According to HSE06-D3//r2SCAN+rVV10, AlMe2Cl adsorbed on hydroxylated α-Al2O3(0001), with 15.3 bridging OH per nm² (coverage 0.73 per nm², intact) (remark: not checked against measurements) has an E(adsorbate/surface) − E(surface) − ½E([AlMe2Cl]2) of -1.42 eV.

At the HSE06-D3(BJ) on r2SCAN+rVV10 geometries level, one N2 molecule on free-standing monolayer 1H-MoS2 with one S vacancy in the upper face (remark: r2SCAN+rVV10 missed its lab check on the few such cases measured) shows an adsorption energy (in its physisorption well on the upper side, negative if bound) of -0.206 eV.

According to r2SCAN+rVV10, AlMe3 adsorbed on fluorinated MgO(111), with 13.1 bridging F per nm² (non-dissociative adsorption, θ = 1.09 nm⁻²) (remark: not checked against measurements) has a ΔE_ads relative to ½ Al2(CH3)6(g) of 0.10 eV.

At the r2SCAN+rVV10 on rescaled rev-vdW-DF2 geometries level, F adsorbed on Al/Rh-terminated RhAl(110) (lowest-energy site at a coverage of 1.3 F/nm²) (remark: the same calculation in rev-vdW-DF2 missed its lab check on pure metals; has an imaginary mode, so a lower structure may lie near) shows an adsorption energy (F taken from gaseous HF minus ½ H2, negative if exothermic) of -0.95 eV.

According to ωB97M-V//r2SCAN+rVV10, AlMe3 adsorbed on bare monoclinic HfO2(-111) (non-dissociative adsorption, θ = 0.76 nm⁻²) (remark: not checked against measurements) has a ΔE_ads relative to ½ Al2(CH3)6(g) of -1.93 eV.

At the ωB97M-V//r2SCAN+rVV10 level, AlMe2Cl adsorbed on bare rutile SnO2(110) (non-dissociative adsorption, θ = 0.78 nm⁻²) (remark: not checked against measurements; depends on the slab's thickness; at best metastable, as a reacted form is lower in r2SCAN+rVV10) shows an E(adsorbate/surface) − E(surface) − ½E([AlMe2Cl]2) of -2.36 eV.

According to RPBE//r2SCAN+rVV10, the reaction GaH(g) → GaH* (adsorption of a growth species) on clean AlN(11-20) surface (1.07 nm² surface cell) (remark: not checked against measurements) has an adsorption energy (negative if bound) of -1.90 eV.

According to rev-vdW-DF2//r2SCAN+rVV10, the reaction P2(g) → P2* (adsorption of a growth species) on 2×2 adatom structure of clean Si(111) (surface cell area 1.54 nm²) (remark: not checked against measurements; a bond of the slab itself opens; includes a rearrangement of the surface) has an adsorption energy E_ad (more negative means stronger binding) of -2.86 eV.

According to rev-vdW-DF2//r2SCAN+rVV10, TMA/Cu2O(111) (clean surface) (non-dissociative adsorption, θ = 0.81 nm⁻²) (remark: not checked against measurements; at best metastable, as a reacted form is lower in r2SCAN+rVV10) has a ΔE_ads relative to ½ Al2(CH3)6(g) of -1.63 eV.

At the rev-vdW-DF2//r2SCAN+rVV10 level, AlCl3 on GaN(10-10) with NH2 on all top Ga sites and H on all top N sites, one per site (non-dissociative adsorption, θ = 1.01 nm⁻²) (remark: not checked against measurements) shows an E_ads (vs. ½ Al2Cl6) of -1.87 eV.

According to rev-vdW-DF2//r2SCAN+rVV10, the reaction As2(g) → As2* (adsorption of a growth species) on clean GaP(001)-(2×4) in the mixed-dimer model (surface cell area 2.36 nm²) (remark: not checked against measurements; a bond of the slab itself opens) has an adsorption energy E_ad (more negative means stronger binding) of -3.27 eV.

At the rev-vdW-DF2 level, Si(ads) on the Al (111) facet (lowest-energy site at a coverage of 2.0 Si/nm²) (remark: this method missed its lab check on pure metals) shows an adsorption energy (Si taken from solid Si, negative if exothermic) of 0.62 eV.